When the reaction O-[C3H9Si]* + Mn(iPr-amd)2 → O-Mn(iPr-amd)* + [C3H9Si]iPr-amd (Mn(iPr-amd)2 = bis(N,N'-diisopropylacetamidinato)manganese) at a full inhibitor layer of (dimethylamino)trimethylsilane (bound by SiMe3(NMe2) + H* → SiC3H9* + C2H7N; 2.8 per nm²), less one molecule per cell, on a-SiO2 with a surface OH coverage of 4.1 per nm² (1.45 nm² periodic slab model) is calculated with r2SCAN+rVV10 (remark: not checked against measurements; one patch of a glass that a learned potential made; the slab has a lower form), the reaction energy (from the separated reactants to the adsorbed products) is 0.37 eV and the reaction energy (from the separated reactants to the separated products) is 0.64 eV.